Computed values

Si [Fd-3m], Si vacancy at the perfect 60° dislocation, Burgers vector 1/2⟨110⟩, line along ⟨110⟩, glide plane (111), core structure: glide set, with a 5/7 ring and its core atoms paired along the line, one defect per 15.4 Å of line by dielectric-dependent r2SCAN hybrid on r2SCAN geometries (remark: the same calculation in r2SCAN missed its lab check) => defect–dislocation binding energy for q = 0, positive for attraction 3.59 eV